DFT results

compound	symmetry	case	theory	remark	result
Zn$_{2}$SnO$_{4}$ (P$_{4122}$) containing 7.7×10²⁰ cm⁻³ substitutional Si on Zn sites (3.12% site fraction)	-	neutral impurity under periodic boundary conditions, site surrounded by 4 O, site-symmetry group 2, cell held at the undoped r2SCAN lattice, without spin-orbit coupling	TASK on r2SCAN geometries	not checked against measurements; another form is close in energy, and other methods may prefer it	Fermi level above the conduction band edge 1.279 eV
α-N$_{4}$Si$_{3}$	-	Sn-for-Si substitution (Sn$_{Si}$), Wyckoff position 6c, 4-fold coordinated by N, mean distance 1.74 Å, elemental reservoirs	DFT-HSE06	not checked against measurements	formation energy with Fermi level at valence band top (charge -4) 25.36 eV
hydroxylated α-cristobalite SiO$_{2}$(101) (4.9 OH/nm², single silanols)	-	etch step (*CH2)SiF3 + HCl(g) → *CH3 + SiClF3(g) (HCl breaking the last Si-C back bond), lateral cell size: 1.63 nm²	RPBE//r2SCAN+rVV10	r2SCAN+rVV10 missed its lab check on barriers	activation barrier (from the adsorbed state) 2.25 eV; transition-state energy (relative to the separated reactants) 2.09 eV; reverse barrier (from the adsorbed products) 2.81 eV
the reaction Al(CH3)2Cl* → Al(CH3)Cl* + CH3* on Al-terminated Al3Ta(110) precovered with 17.9 Ta per nm²	-	1.4 nm² cell	optB88-vdW//rev-vdW-DF2	the same calculation in rev-vdW-DF2 missed its lab check on clean surfaces' barriers; no saddle, as the path falls straight to the products; further bonds break past the saddle	energy of the proposed path's top relative to the gas-phase reactant -3.35 eV
MgZnO$_{2}$ (Pmc2₁) containing 6.6×10²⁰ cm⁻³ Mo dopants on Mg sites (Mo occupancy of 3.12% of the Mg sites)	-	ordered alloy, periodic array of neutral dopants, at the undoped r2SCAN lattice, site symmetry 1, no spin-orbit coupling	LAK on r2SCAN geometries	not checked against measurements; another form is close in energy, and other methods may prefer it	magnetic moment per dopant 3 μB; magnetic moment on Mo 2.37 μB; magnetic moment on Mo's neighbors 0.25 μB
(111) intrinsic SF in a zincblende Cd$_{0.75}$Hg$_{0.25}$Te mixed crystal with randomly distributed alloy atoms	-	unsegregated	DFT-r2SCAN	this method missed its lab check	fault energy 12.3 mJ/m²
4H-SiC	P63mc	interstitial P, 4H polytype, charge +3	HSE06 (partly with r2SCAN force constants) + T-matrix	not checked against measurements; the defect's scattering is probably a little low; a charged defect's resonance can depend on the cell's size; from a small supercell, whose images affect the defect strongly	lowest resonant phonon-scattering frequency (sharp or broad, from the scattering phase shifts) 7.6 THz
amorphous phase of In-Ga-Zn-O with 1:3:6 cation stoichiometry	-	O atom (bonded to 1 Ga and 3 Zn; 3.20 Å from the defect) at an O vacancy with one H 3.6 Å away (charge -1; as H on metal; the missing O was bonded to 4 Zn; the metals nearest to the vacant site are Zn at 1.6 Å, In at 1.6 Å, Zn at 1.9 Å, Zn at 3.3 Å and Zn at 3.5 Å)	LAK on r2SCAN geometries	such values missed their lab check; a learned potential made the glass; metals trap two of the electrons, and in HSE06 such forms are almost never as stable as charge +1	quadrupole coupling C_Q of ¹⁷O 3.25 MHz